DFT results

* KSr2V4Si2N11 (P4bm), (001) surface: r²SCAN surface formation energy 1.11 J m⁻²
* B<sub>4</sub>MgN<sub>2</sub>Sc<sub>2</sub>Ti (No. 160): r²SCAN cell volume per atom 10.0 Å³/atom
* Ca<sub>2</sub>NaO<sub>4</sub>Sc (No. 65): r²SCAN density 3.45 g/cm^3, energy relative to competing phases 9 meV atom⁻¹, E<sub>coh</sub> per atom 5.74 eV/atom
* RbHfNOF6 (P3m1): r²SCAN+rVV10 G 9 GPa, Young's modulus 25 GPa